Calculated properties

A Be substitutional on Zn (Be_Zn) in ordered ZnSe₀.₂₅S₀.₇₅ (space group P-43m) (an ordered alloy) was studied in r2SCAN, where its Bader charge of the Be atom in charge state 0 equals 1.67 e.

Within r²SCAN+rVV10, a Be substitutional on Al (Be_Al) in ordered Ga₀.₅Al₀.₅Sb (space group P-4m2) (an ordered alloy) is found to have a Bader charge of the Be atom in charge state -1 of 1.48 e.

Within r²SCAN+rVV10, a Be substitutional on Sb (Be_Sb) in stibnite Sb₂S₃ (space group Pnma) (on the 4c site with 6 S neighbours at a mean 2.84 Å) is found to have a Bader charge of the Be atom in charge state +1 of 1.68 e and a Bader charge of the Be atom in charge state -1 of 1.68 e.